DFT results

At the HSE06 hybrid DFT level, PdAuZn in I4mm, no. 107 ((001) biaxial strain, ε = +2.25%) (remark: without LO-TO splitting) shows a highest zone-center phonon frequency of 172 cm-1.
At the r2SCAN meta-GGA level, monoclinic fergusonite lutetium orthoniobate (ε_[100] = +2.4%, uniaxial) shows a lowest optical phonon at the zone centre (negative if imaginary) of 109.2 cm⁻¹, a mean electronic relative permittivity of 4.591 and a long-wavelength refractive index (mean over directions) of 2.143.
At the DFT (PBEsol) level, V4AuC2S in P-6m2, no. 187 shows a calculated band gap of 0.00 eV.
According to SOGGA, ZrCu3S4 in P-43m (on the lattice of TiCu3S4) (remark: doubtful: the average over energy may be far from the value at the Fermi level itself, and can even change the other way) has a density of states within about 0.2 eV of the Fermi level of 0.858 states/eV per atom.
Experimentally, La3Al (P63/mmc) has a band gap of 0 eV (a metal, no gap). According to DFT (PBEsol), La3Al in I4/mmm, no. 139 has a calculated band gap of 0.00 eV.
According to EAM (force field), Ti2Pt3 in C2/m, no. 12 has a lowest optical phonon at the zone centre (negative if imaginary) of 92.87 cm⁻¹.
According to r2SCAN meta-GGA, V4RhAu3 in I4/mmm, no. 139 has an elastic constant C44 of 130.6 GPa, a Poisson's ratio (Hill average) of 0.295, a longitudinal speed of sound in a polycrystal of 5.234 km/s, a transverse speed of sound in a polycrystal of 2.820 km/s and an elastic Debye temperature of 383.1 K.
At the DFT (PBEsol) level, AgHg2AlS4 in I-42m shows a lowest optical phonon at the zone centre (negative if imaginary) of 28.22 cm⁻¹.